{"compound": "K6B2SbAsP2", "space_group": "P1", "method": "HSE06 hybrid DFT", "remark": "doubtful: it includes the strain energy of another functional's geometry", "mixing energy relative to K6B2AsP3 and K6B2Sb3As in the P1 structure [meV per atom]": -1.134}